Calculated properties

Q: What does PBE+D3(BJ) give for a 2D sheet of monoclinic NbSeSBr₂ (C2/m, #12) (1-layer)?
A: The valence band maximum below the vacuum level is 5.50 eV.

Task: estimate the LDA result for a (110) film of CsI (about 10 Å thick, with Tl for the outermost Cs).
Answer: valence band maximum below the vacuum level 5.69 eV

Task: estimate the LDA result for a sheet of Cd2ZnCl6 (C2/m) (2 layers).
Answer: valence band maximum below the vacuum level 8.16 eV

Q: What does HSE06 give for a 2D sheet of monoclinic ordered WSe₁.₅Te₀.₅ (P2₁/m, #11) (2L)?
A: The valence band maximum below the vacuum level is 4.84 eV.

Task: estimate the PBEsol+D3(BJ) result for the (110) face of cubic Sr₂InPO₆ (Fm3̄m, #225) (10.9-Å-thick slab).
Answer: valence band maximum below the vacuum level 5.26 eV

Task: estimate the rev-vdW-DF2 result for a 2D sheet of trigonal Ge₂SbScSe₅ (P3m1, #156) (1-layer) (remark: doubtful).
Answer: valence band maximum below the vacuum level 5.11 eV

Task: estimate the rev-vdW-DF2 result for the (112̄0) face of trigonal GeC₅ (P3m1, #156) (8.3-Å-thick slab).
Answer: valence band maximum below the vacuum level 5.06 eV

Task: estimate the r2SCAN result for the (11-20) surface of MgZn4Te5 (R3m) (4.3 Å film).
Answer: valence band maximum below the vacuum level 5.67 eV